Q: What does DFT (PBEsol) give for the (110) facet of orthorhombic Sr2OTe (Cmcm) (d_slab = 16.2 Å)?
A: The surface energy is 0.7 J/m2.

Task: estimate the PET-MAD-S 1.6 (machine-learned potential) result for the (010) facet of monoclinic WAs2 (C2/m) (d_slab = 6.6 Å).
Answer: surface energy 1.6 J/m2

Task: estimate the HSE06 hybrid DFT result for the (010) surface of Co4Ni (Immm) (3.5 Å film) (remark: doubtful: it includes the strain energy of another functional's geometry).
Answer: surface energy 1.8 J/m2

Q: What does r²SCAN+SOC give for the (001) surface of Sc2TaNbGe2 (P-4m2) (7.4 Å film) (remark: doubtful: it includes the strain energy of another functional's geometry)?
A: The surface energy is 1.1 J/m2.

Task: estimate the HISS result for the (11-20) facet of trigonal CaMg5As4 (P-3m1) (d_slab = 8.6 Å) (remark: doubtful: it includes the strain energy of another functional's geometry).
Answer: surface energy 0.9 J/m2

Q: What does WC give for the (11-20) facet of rhombohedral HgZn2S3 (R3m) (d_slab = 3.9 Å) (remark: doubtful: it includes the strain energy of another functional's geometry)?
A: The surface energy is 0.4 J/m2.

Task: estimate the MACE-MPA-0 (machine-learned potential) result for the (001) facet of orthorhombic SrNiO3 (Pnma) (d_slab = 8.0 Å) (remark: doubtful).
Answer: surface energy 1.0 J/m2

Task: estimate the DFT-LDA result for the (100) facet of tetragonal ordered AlP0.25As0.5Sb0.25 (I-42m) (d_slab = 5.7 Å) (remark: doubtful: it includes the strain energy of another functional's geometry).
Answer: surface energy 0.6 J/m2

Task: estimate the DFT (PBEsol) result for the (101) facet of tetragonal BaMn2Bi2 (I4/mmm) (d_slab = 12.9 Å) (remark: not the ground state).
Answer: surface energy 0.5 J/m2

Task: estimate the vdW-DF-cx result for the (11-20) facet of trigonal CoAuIn (P3m1) (d_slab = 6.7 Å) (remark: doubtful: it includes the strain energy of another functional's geometry).
Answer: surface energy 1.3 J/m2

Task: estimate the SG4 result for the (10-10) surface of FrICl2 (R-3m) (10.9 Å film).
Answer: surface energy 0.1 J/m2

Q: What does HSE06 hybrid DFT give for the (100) facet of triclinic Au2GeBi2 (P-1) (d_slab = 7.9 Å) (remark: doubtful: it includes the strain energy of another functional's geometry)?
A: The surface energy is 0.3 J/m2.

Q: What does CHGNet 0.3.0+D3(BJ) (machine-learned potential) give for the (11-20) facet of trigonal ordered In0.25Al0.75P0.25As0.75 (P3m1) (d_slab = 10.1 Å)?
A: The surface energy is 0.6 J/m2.

Q: What does EAM (force field) give for the (10-10) surface of Ta2PdAl3 (P63/mmc) (8.9 Å film)?
A: The surface energy is 1.3 J/m2.

Q: What does r2SCAN meta-GGA give for the (11-20) facet of rhombohedral CrIr2Pd (R-3m) (d_slab = 5.4 Å)?
A: The surface energy is 2.6 J/m2.

Task: estimate the HSE06 hybrid DFT result for the (110) facet of Heusler MnRh2Al (d_slab = 8.4 Å) (remark: doubtful: it includes the strain energy of another functional's geometry).
Answer: surface energy 2.0 J/m2

Q: What does SevenNet-l3i5 (machine-learned potential) give for the (010) facet of monoclinic In5NP2As2 (Cm) (d_slab = 6.1 Å)?
A: The surface energy is 0.5 J/m2.

Q: What does DFT-LDA give for the (100) facet of orthorhombic BeSiN2 (d_slab = 12.4 Å) (remark: doubtful: it includes the strain energy of another functional's geometry)?
A: The surface energy is 2.7 J/m2.

Task: estimate the HISS result for the (010) facet of monoclinic KAuCdS2 (P2/c) (d_slab = 16.0 Å) (remark: doubtful: it includes the strain energy of another functional's geometry).
Answer: surface energy 0.5 J/m2

Q: What does DFT (PBEsol) give for the (110) facet of tetragonal TiIrCoAl (P4mm) (d_slab = 6.4 Å)?
A: The surface energy is 2.0 J/m2.

Task: estimate the HSE06 hybrid DFT result for the (100) surface of U2Ru2Sn (P4/mbm) (11.2 Å film) (remark: doubtful: it includes the strain energy of another functional's geometry).
Answer: surface energy 1.7 J/m2

Task: estimate the HISS result for the (010) facet of orthorhombic V5Co (Cmmm) (d_slab = 18.3 Å) (remark: doubtful: it includes the strain energy of another functional's geometry).
Answer: surface energy 3.4 J/m2

Q: What does HSE06 hybrid DFT give for the (11-20) facet of trigonal BaBePH (P3m1) (d_slab = 13.9 Å)?
A: The surface energy is 0.5 J/m2.

Q: What does PET-MAD-S 1.6 (machine-learned potential) give for the (010) surface of B4NP2As (Cm) (7.6 Å film)?
A: The surface energy is 0.4 J/m2.